[r2SCAN meta-GGA] La2WN4 in Fddd, no spin: computed minimum vertical gap between the valence and conduction bands = 1.98 eV
[r²SCAN+rVV10] Zn₂Nb₂Te₅ in Cm: computed minimum vertical gap between the valence and conduction bands = 0.41 eV
[r²SCAN+rVV10] Na₆Cd₂O₂(O₂)₃ in P6̄m2, (112̄8) slab: γ_surf = 0.95 J/m2
[r2SCAN meta-GGA] Fe₆Pd in C2/m: volume per atom = 12.4 Å3/atom
[r2SCAN meta-GGA] SrCa3Ti3VN8 in Pmm2: bulk elastic modulus = 130 GPa
[r2SCAN meta-GGA] MoSi₂ in Fddd: formation energy = -0.38 eV/atom; vs lab value: MoSi2 (I4/mmm): formation enthalpy -31.48 kcal/mol (298 K)
[r²SCAN+rVV10] Li2TlBi in Fm-3m: total magnetic moment per atom = 0.00 μ_B/atom
[r²SCAN+U] Li₂FeCrO₄ in I4̄m2: maximum local magnetic moment = 3.94 μB, magnetization = 0.00 T, FM stabilisation energy against the most favourable competing order = -129 meV per magnetic atom